HfO2 in the tetragonal P42/nmc structure with Sr replacing 3.12% of the cations, charge-balanced by vacancies on 1.56% of the O sites (-3% biaxial strain relative to the polar phase's (111) plane, lowest-energy orientation for this phase, one Hf31SrO63 SQS cell) was studied in r²SCAN+rVV10 (remark: the tetragonal cell is distorted, and is tetragonal only on average), where its Q_Bader(Sr), mean equals 1.58 e, its Q_Bader(Hf), mean equals 2.72 e and its Q_Bader(O), mean equals -1.36 e.